formula, symmetry, system, theory, result
α-ThSi2-type lanthanum disilicide, I41/amd, -, DFT (r2SCAN), avg. Bader vol. (La) 22.4 Å3; avg. Bader vol. (Si) 21.6 Å3
C7H8N4, P21212, -, r²SCAN+rVV10, first-order pressure coefficient of the electronic gap -190 meV/GPa; calculated volume deformation potential of the band gap a_V 2.26 eV; calculated V(∂E_g^dir/∂V) 2.17 eV; bulk modulus 11.9 GPa
C2F2O6Pb2Ra, R-3m, -, r²SCAN+rVV10, energy above hull (E_hull) 0.0 meV atom⁻¹; cohesive energy E_c 5.41 eV atom⁻¹; crystal density 7.29 g/cm3; spin-orbit-corrected formation energy per atom -2.117 eV atom⁻¹
Pd4W, I4/m, -, DFT (r2SCAN), B_0 231 GPa
Cs2Po2Zn, Ibam, -, r²SCAN shifted to the HSE06 gap + spin-orbit coupling, refractive index n (λ → ∞) 2.43; ion-clamped dielectric constant 5.89; RI at 589 nm 2.87; long-wavelength birefringence 0.195; optical anisotropy Δn (589 nm) 0.353; direct absorption onset at α = 1 μm⁻¹ 1.68 eV
Co2Ga2Sn, P-3m1, -, DFT (r2SCAN), EFG tensor eigenvalue V_zz for Co -1.47 ×10²¹ V/m²; Co quadrupolar asymmetry parameter η_Q 0.52; Co NQCC (absolute value) 15.0 MHz; highest-frequency Co NQR line 3.12 MHz; EFG tensor eigenvalue V_zz for Ga -9.26 ×10²¹ V/m²; Ga quadrupolar asymmetry parameter η_Q 0.02
Sr2Ag3Zn2, C2/m, -, DFT (r2SCAN), Sr 4d projected DOS at the Fermi level (states/eV per Sr atom) 0.70; Ag 4d projected DOS at the Fermi level (states/eV per Ag atom) 0.036; Zn 3d projected DOS at the Fermi level (states/eV per Zn atom) 0.006
thulium(III) telluride, Fddd, -, r²SCAN+rVV10, electron density-of-states effective mass 0.84 m_0; N_c at 300 K 1.9e+19 cm⁻³; gap to the next-higher conduction band 0.00 eV; effective hole mass 0.46 m_0; m_dh* 0.87 m_0; VB effective density of states at 300 K 2.1e+19 cm⁻³
AcAuZn, P63/mmc, -, DFT (r2SCAN), worst-axis resistivity scaling figure of merit ρ_0 × λ 16.9 ×10⁻¹⁶ Ω m²
As3Au3Ba, Pm-3n, -, r²SCAN+rVV10, interband ε_2 at 0.5 eV 22; interband ε_2 at 0.75 eV 16; interband ε_2 at 1 eV 11; interband ε_2 at 1.25 eV 12; interband ε_2 at 1.5 eV 21; interband ε_2 at 2 eV 25
Ra2ReF8, C2/m, -, DFT (r2SCAN), calculated band gap 2.53 eV
Am2BaFr2O7, I4/mmm, -, DFT (r2SCAN), NN Am–O separation 1.96 angstrom; NN Ba–O separation 2.94 angstrom; NN Fr–O separation 3.13 angstrom
AgBa2Ga4Zn3, P-4m2, -, DFT (r2SCAN), volume-normalized absorption cross section of a small nanosphere in water (400–700 nm) 19 μm²/μm³; volume-normalized absorption cross section of a small nanosphere in water (700–1350 nm) 5.6 μm²/μm³
AgPd3Sb4Sr2, P-4m2, Mössbauer signal from 121Sb nuclei, DFT (r2SCAN), mean isomer shift δ with respect to InSb 0.14 mm/s
ZnH2C4O4, C2/c, -, r²SCAN shifted to the HSE06 gap, "n (λ = 589 nm, E at 52° to c) 1.59; real part of the refractive index for E ∥ b at 589 nm 1.67; refractive index n at 38° from [100] (λ = 589 nm) 1.93"
Se2SrTe, P1, -, r²SCAN+rVV10, conduction-band effective mass at 2° from [01−1] 0.12 m_0; conduction-band effective mass at 6° from [1−1−1] 1.6 m_0; electron effective mass at 15° from the a axis 2.9 m_0
Br12Ca7Po, R-3, -, r²SCAN+rVV10, avg. Bader vol. (Ca) 14.0 Å3; avg. Bader vol. (Po) 46.9 Å3; avg. Bader vol. (Br) 43.4 Å3
Rb3CmO4, P2/c, -, DFT (r2SCAN), ΔE_f -1.96 eV atom⁻¹
PdGe13Si17P, P1, -, DFT (r2SCAN), EFG tensor eigenvalue V_zz for P -6.69 ×10²¹ V/m²; P quadrupolar asymmetry parameter η_Q 0.07
HfMgPt4Si2, Amm2, -, DFT (r2SCAN), avg. Bader vol. (Mg) 5.5 Å3; avg. Bader vol. (Hf) 12.6 Å3; avg. Bader vol. (Pt) 21.7 Å3; avg. Bader vol. (Si) 10.5 Å3
B2NbNi2, I4/mmm, -, DFT (r2SCAN), average Bader charge of Nb 1.58 e; average Bader charge of Ni -0.15 e; average Bader charge of B -0.63 e
CeLaRu2Sn2, Cm, -, DFT (r2SCAN), free-carrier plasma energy without interband screening 2.22 eV; lowest unscreened intraband plasma energy over electric-field directions 1.39 eV; position of the lowest plasmon resonance 13.48 eV; fraction of incident sunlight absorbed by an opaque specimen 49 %; T_lum (film thickness 10 nm) 25 %; width of the hyperbolic region 0.00 eV
Dy3Ga8Ir3, Immm, -, DFT (r2SCAN), CIELAB lightness L* 76; CIELAB a* -1; colour coordinate b* 2; CIELAB chroma 2
RbSTl, P3m1, -, r²SCAN+rVV10 shifted to the HSE06 gap, calculated absorption onset energy minus bandgap 0.08 eV; direct absorption onset at α = 10 μm⁻¹ 3.08 eV; direct contribution to the absorption coefficient at 589 nm 0.00 per μm; ideal solar cell efficiency for a 0.5 μm thick absorber with direct absorption only 15.5 %
Ag2Al4La, Cmmm, -, DFT (r2SCAN), R at λ = 450 nm 66 %; R at λ = 550 nm 63 %; R at λ = 633 nm 67 %; R at λ = 650 nm 68 %
Eu4Ge3Si, Pmm2, -, DFT (r2SCAN), avg. Bader vol. (Eu) 22.4 Å3; avg. Bader vol. (Ge) 29.4 Å3; avg. Bader vol. (Si) 28.7 Å3
Cl2Fe2I6In, P1, -, r²SCAN+U+rVV10 shifted to the HSE06 gap, refractive index n for 589 nm light polarised almost normal to the a–b plane 2.42; n(589 nm) at 48° from the b axis 2.60; refractive index n at 19° from [100] (λ = 589 nm) 2.74
AuIrLa2Mg4, Amm2, -, DFT (r2SCAN), 5d orbital population per Au atom (occupied states) 9.6; occupied Au 5d band center relative to the Fermi level -5.33 eV
AgGa4In3Sr2, P-4m2, -, DFT (r2SCAN), 4d orbital population per Ag atom (occupied states) 9.8; occupied Ag 4d band center relative to the Fermi level -5.00 eV; 5s orbital population per In atom (occupied states) 1.1; occupied In 5s band center relative to the Fermi level -6.17 eV; 5p orbital population per In atom (occupied states) 2.3; occupied In 5p band center relative to the Fermi level -3.21 eV
In2Sr3Zn, Cmmm, -, DFT (r2SCAN), EFG tensor eigenvalue V_zz for Zn -1.36 ×10²¹ V/m²; Zn quadrupolar asymmetry parameter η_Q 0.53; Zn NQCC (absolute value) 4.02 MHz; highest-frequency Zn NQR line 1.15 MHz; EFG tensor eigenvalue V_zz for In 1.03 ×10²¹ V/m²; In quadrupolar asymmetry parameter η_Q 0.46
Al2Cl8LiRb, R-3, -, r²SCAN+rVV10 shifted to the HSE06 gap, refractive index n (λ → ∞) 1.66; ion-clamped dielectric constant 2.77; RI at 589 nm 1.68; long-wavelength birefringence 0.007; optical anisotropy Δn (589 nm) 0.008; Abbe number 52
tin(IV) pyrophosphate, P21/c, -, DFT (r2SCAN), C44 31.7 GPa; C55 35.2 GPa; C66 49.9 GPa; C15 8.2 GPa; C25 -3.4 GPa; C35 -2.0 GPa